Simulation summary

| Formula | Symmetry | Case | Functional | Remark | Result | experiment |
|---|---|---|---|---|---|---|
| K2SnGeH6 | Pmc21 | - | r2SCAN+rVV10 | - | formation enthalpy -0.16 eV/atom | - |
| KRhTe₂ | P3̄m1, #164 | - | r2SCAN+rVV10 | - | mass density 5.94 g/cm^3; crystal binding energy relative to isolated atoms 3.68 eV/atom | - |
| BaPtP | P2₁3, #198 | - | r²SCAN | - | solar absorptance of a flat surface 58 %; plasmonic FOM (−Re ε/Im ε) at 800 nm 0.00; reflectance R at λ = 800 nm 35 %; visible light transmittance of a film 10 nm thick 33 %; polarised reflectance contrast ΔR at 800 nm 0 points; ratio of the second-largest to the largest principal plasma energy 1 | - |
| CaI₃(SCN) | P2₁/m, #11 | - | r²SCAN | - | electronic contribution to the dielectric constant 3.93 | - |
| tetragonal AgInS₂ | - | temperature: 600, doping: 18 | r2SCAN's bands with HSE06's correction to the gap (without spin-orbit coupling) | - | calculated E_CBM − E_VBM of the bands used (negative for an overlap) 1.51 eV | - |
| NdScNiAs2 | P63mc | - | r²SCAN | - | average volume per atom 19.8 A^3/atom | - |
| ScBeGe | P6̄2m, #189 | - | a learned potential, on a structure that the potential relaxed and DFT didn't | - | volume after relaxation with a machine-learning interatomic potential instead of DFT 15.23 A^3/atom; ΔEf with both energy and relaxation from an ML potential instead of DFT -0.452 eV/atom; MLP-predicted formation energy with respect to competing phases for a structure relaxed by the MLP only, without DFT 182 meV per atom | - |
| ZrCl₂ | P6̄m2, #187 | - | a calculation of masses (PBEsol's bands fitted to HSE06's, with spin-orbit coupling) | - | assured electron density-of-states effective mass (HSE06) 1.89 m₀; limited electron m*_DOS (HSE06) 1.89 m₀ | - |
| CsYO₂ | P6₃/mmc, #194 | - | r²SCAN | without LO-TO splitting | highest phonon wavenumber at q = 0 (without LO–TO splitting) 497 cm-1 | - |
| CaRhAlSi₂ | P4/nmm, #129 | - | GGA-PBE | - | average volume per atom 17.9 A^3/atom | - |
| BaAg2Zn | R-3m | - | r²SCAN | - | mass density 6.59 g/cm^3; formation energy with respect to competing phases 45 meV per atom; crystal binding energy relative to isolated atoms 2.53 eV/atom; total DOS at the Fermi energy 0.49 per eV per atom | - |
| LiRaBr3 | Pm-3m | - | r2SCAN+rVV10 | - | mass density 5.63 g/cm^3; formation energy with respect to competing phases 38 meV per atom; crystal binding energy relative to isolated atoms 3.71 eV/atom | - |
| Th2AsS | P4/mmm | - | r²SCAN | - | mass density 9.34 g/cm^3; formation energy with respect to competing phases 21 meV per atom; crystal binding energy relative to isolated atoms 6.23 eV/atom; total DOS at the Fermi energy 0.62 per eV per atom | - |
| LiRhF₄ | Cmmm, #65 | temperature: 300 | r²SCAN | - | Γ_4ph/Γ_total of heat-carrying phonons at 300 K (r2SCAN, BTE) 19 %; phonon mean free path at 50% cumulative lattice thermal conductivity at 300 K (BTE, r2SCAN) 17.7 nm | - |
| LiPdTl₂ | Fm3̄m, #225 | - | isotropic Eliashberg theory in PBEsol | - | superconducting transition temperature from isotropic Eliashberg theory 1.0 K | - |
| HfCoH₃ | Cmcm, #63 | - | r²SCAN | - | magnetic moment per atom 0.00 μB per atom | - |
| CaNbPt | F4̄3m, #216 | - | r²SCAN | - | energy width of the hyperbolic regime 0.00 eV; CIELAB chroma C*ab 11; CIE L* 77; CIELAB a* -1; color coordinate b* 11; minimum plasma energy over polarizations 2.01 eV | - |
| ThFe3Co2 | P6/mmm | - | r²SCAN | - | current spin polarization 22 %; lowest plasma frequency ωp along any direction 3.33 eV; max. eigenvalue of the ωp tensor 4.53 eV; ρ × λ 14.8 10⁻¹⁶ Ω m²; ρ0λ along the optimal transport axis 10.0 10⁻¹⁶ Ω m²; ρ0λ along the worst transport axis 19.5 10⁻¹⁶ Ω m² | - |
| Li₂CaTiO₄ | I4̄2m, #121 | - | r²SCAN | - | highest piezoelectric coupling k² for thickness-longitudinal vibration 9.5 %; piezoelectric charge coefficient d33 along the direction of its maximum 27.8 pC/N; e33,max 1.10 C/m²; maximum e31,f 2.53 C/m²; maximum piezoelectric voltage constant g33 188.6 mV m/N; (e31,f²/ε)_max 51.9 GPa | - |
| Sr(ClO₃)₂ | Fdd2, #43 | - | r2SCAN+rVV10 | - | calculated smallest valence-to-conduction band separation at the same k-point 5.94 eV | - |
| V₁₄OsSb | R3̄m, #166 | - | r²SCAN | - | formation enthalpy -0.16 eV/atom | - |
| RbKPtTe₂ | Imm2, #44 | - | r2SCAN+rVV10 | - | calculated band gap 1.09 eV | - |
| MgAl₂Se₄ | R3̄m, #166 | - | r2SCAN+rVV10 | - | formation enthalpy -1.13 eV/atom | - |
| In₃Se₄ | P3̄m1, #164 | - | r2SCAN+rVV10 | - | magnetic moment per atom 0.00 μB per atom | - |
| NaBe₂(BO₃)F₂ | Cc, #9 | gap: HSE06, wavelength: 589, thickness: 500 | an independent-particle absorption spectrum (r2SCAN+rVV10, shifted to HSE06's gap) | - | calculated blueshift of the optical absorption onset from the electronic band gap 0.93 eV; variation of the optical absorption onset with polarisation 0.47 eV; abs. coeff. (589 nm) 0.00 per μm; photovoltaic efficiency limit for an absorber thickness of 500 nm 0.0 %; real part of the complex refractive index at 589 nm 1.38; double refraction for 589 nm light 0.040 | - |
| srilankite ZrTi₂O₆ | - | - | r²SCAN | - | mass density 4.95 g/cm^3; formation energy with respect to competing phases 0 meV per atom; crystal binding energy relative to isolated atoms 7.03 eV/atom | density = 4.77 g/cm³ (srilankite) |
| BaHfSeS₂ | Pnma, #62 | - | r²SCAN | - | mass density 5.93 g/cm^3; formation energy with respect to competing phases 29 meV per atom; crystal binding energy relative to isolated atoms 5.42 eV/atom | - |
| Ba₂Ag₂I | R3̄m, #166 | - | r2SCAN+rVV10 | - | magnetic moment per atom 0.00 μB per atom | - |
| In2O | P-3m1 | - | HSE | - | magnetic moment per atom 0.00 μB per atom | - |
| LaHSe | P6̄m2, #187 | - | HSE | - | calculated band gap 2.66 eV | - |
| TlNi₂Se₂ | I4/mmm, #139 | - | r²SCAN | - | formation enthalpy -0.31 eV/atom | - |
| PmRu2P2 | I4/mmm | - | r²SCAN | - | average volume per atom 16.2 A^3/atom | - |